At the GW (G₀W₀@PBE) level, trigonal Br2KTl (P-3m1) (keeping the KTlI2 lattice) shows a calculated E_gap of 5.2 eV. At the DFT (r2SCAN) level, rhombohedral AgAl (R-3m) shows a mean atomic volume of 16 Å³ per atom. At the DFT-PBEsol level, hexagonal N2NbTi (P-6m2) (ε_[0001] = +3%, uniaxial) shows a mean atomic volume of 10 Å³ per atom. At the revTPSS level, tetragonal AgLiSe (P4/nmm) (-1% equibiaxial strain in (001)) shows an energy relative to the unstrained structure of 1.696 meV atom⁻¹ and a direction-averaged in-plane stress σ_ip (positive for tension) of -0.880 GPa. At the vdW-DF level, cubic ordered Na0.75Li0.25Br (P-43m) shows a wavenumber of the lowest-lying optical phonon at the Brillouin zone centre (negative if imaginary) of 54.64 cm^-1. According to DFT-PBE, Mg4As2O9 (P-3c1) (-1.2% biaxial strain in the (0001) plane) has an electron band mass of 0.39 m₀. At the GLLB-SC level, monoclinic ordered K0.5Na0.5HTe (Pm) (ε_[010] = +2.4%, uniaxial) shows a calculated E_gap of 4.4 eV. At the r2SCAN+D4 level, rhombohedral ordered AlP0.5As0.5 (R3m) (-1.5% equibiaxial strain in (0001)) shows a calculated smallest direct gap of 2.566 eV.